crystal; symmetry; theory; result
K3Na2Se4I; P63/mmc; HSE06 under pressure (with r2SCAN+rVV10's cells and pressures); "derivative of the HSE06 energy gap with respect to ln V -0.02 eV; HSE06 minimum direct gap deformation potential dE_g^dir/d ln V -0.02 eV"
scheelite-type AgTcO4; -; HSE06, on r2SCAN's cells; "derivative of the HSE06 energy gap with respect to ln V 5.77 eV; pressure coefficient of the HSE06 band gap -114.3 meV per GPa"
Cs2AuICl6; C2/m; HSE06 under pressure (with r2SCAN's cells and pressures); "derivative of the HSE06 energy gap with respect to ln V 0.49 eV; HSE06 minimum direct gap deformation potential dE_g^dir/d ln V 0.31 eV"
CsRbKTe3; Amm2; HSE06 under pressure (with r2SCAN+rVV10's cells and pressures); "derivative of the HSE06 energy gap with respect to ln V 1.96 eV; HSE06 minimum direct gap deformation potential dE_g^dir/d ln V 0.61 eV"
sulvanite-type Cu3TaTe4; -; HSE06 under pressure (with r2SCAN's cells and pressures); "derivative of the HSE06 energy gap with respect to ln V 1.84 eV; HSE06 minimum direct gap deformation potential dE_g^dir/d ln V 0.84 eV"
AgAuF4; C2/m; HSE06 under pressure (with r2SCAN's cells and pressures); "derivative of the HSE06 energy gap with respect to ln V 4.04 eV; HSE06 minimum direct gap deformation potential dE_g^dir/d ln V 3.59 eV"
beta-TeO2; -; HSE06, on r2SCAN's cells; derivative of the HSE06 energy gap with respect to ln V 2.73 eV
LiAuCl2; R-3m; HSE06, on r2SCAN's cells; "derivative of the HSE06 energy gap with respect to ln V 2.33 eV; pressure coefficient of the HSE06 band gap -107.8 meV per GPa"